Within DD-RSH-CAM, an interstitial Ag atom in B3 aluminium arsenide (remark: this charge state isn't settled) is found to have a shortest Ag–Al separation, defect charge +1 of 2.61 Å and a shortest Ag–Al separation, defect charge 0 of 2.58 Å.